DFT results

With SevenNet-0 (machine-learned potential), we obtain for NbTiZrN<sub>3</sub> [C2/c, monoclinic] an incompressibility of 278 GPa.
With MS-PBEl, we obtain for AlAg<sub>2</sub>(100) surface [P4/nmm, tetragonal] (thickness t = 4.3 Å) a work function Φ of 4.2 eV.
With GGA-PBEsol, we obtain for a neutral Pd vacancy defect in PdSr<sub>3</sub>Ba [Pm-3m, cubic] (35-site supercell, all Δμ = 0 relative to the elemental phases) an E<sub>form</sub> of 1.0 eV.
Calculations on Bi<sub>2</sub>Rh<sub>2</sub>Y(010) surface [Pmmn, orthorhombic] (thickness t = 9.5 Å) with GGA-PBEsol yield an electronic density of states near the Fermi level (within about 0.2 eV) of 0.559 states/eV per atom.
With GGA-PBEsol, we obtain for the sodium yttrium scandium selenide Na2YScSe4 [P2/m, no. 10] a mean atomic volume of 24 Å3/atom.
Calculations on AlCu<sub>4</sub>WTi<sub>2</sub>(010) surface [P2<sub>1</sub>/m, monoclinic] (thickness t = 6.7 Å) with GGA-PBEsol yield a work function Φ of 4.0 eV.
With GGA-PBEsol, we obtain for InCuTiMg(110) surface [P4mm, tetragonal] (thickness t = 6.4 Å) a γ<sub>surf</sub> of 1.2 J/m².
With r2SCAN meta-GGA, we obtain for a neutral W vacancy (next to 6 Mo and 2 Nb) in NbW6Mo5 [Immm] (24-atom cell) an average outward movement of the atoms coordinating the defect site of -0.030 Å and a greatest distance moved by any host atom of 0.098 Å.
Calculations on a neutral H interstitial in TaW2B4 [Immm] (35-atom cell) with HISS yield an electronic density of states near the Fermi level (within about 0.4 eV) of 0.252 states/eV per atom.
With r2SCAN meta-GGA, we obtain for Ti substituting for Si in FeSi<sub>2</sub> [P4/mmm, tetragonal] (sublattice concentration 1/16) a cell length a of 2.686 Å, a unit-cell edge length c of 5.180 Å, an average nearest-neighbor distance at the 5-coordinate dopant site of 2.457 Å and a volume change per atom of 1.931 %.
Calculations on Sr substituting for Ca in CaSO<sub>4</sub> [I4<sub>1</sub>/a, tetragonal] (sublattice concentration 1/8) with GGA-PBEsol yield a ΔE<sub>sub</sub> of -0.1 eV.
With r2SCAN+D3(BJ), we obtain for In2Sb2TeS5 [Cm] an effective mass of electrons of 0.37 m_0.